Calculated properties

α-cristobalite SiO2(101) slab bearing 4.9 single silanols (≡Si-OH) per square nanometer of surface, band of the symmetric C-H stretch of CH3 bonded to O (3 modes per cell) at the reacting site before the step O-Hf(OMe)3* + H2O → O-Hf(OH)(OMe)2* + MeOH (earlier: Hf(OMe)4 monomer binds at O-H and loses OMe as MeOH), slab model with a cell area of 1.6 nm² by r2SCAN+rVV10 (remark: not checked against measurements) -> out-of-plane IR intensity per cell 82 km/mol